When the (Na_i + Au_Si) complex in diamond cubic Si [Fd-3m] (charge -1, spin 1/2, about C1 symmetry, nucleus: Si with 3 Si at 2.32 to 2.40 Å, 1 Au at 2.46 Å and 1 Na at 2.76 Å, 3.85 Å from the atom with the most spin) is calculated with r2SCAN on HSE06 geometries (remark: rough, as it's sensitive to the k-mesh; the isotropic part lacks core polarization), the isotropic hyperfine interaction with the ²⁹Si nucleus is -31.8 MHz and the axial spin-dipolar term b of the ²⁹Si A-tensor (A∥ = a_iso + 2b) is -7.58 MHz.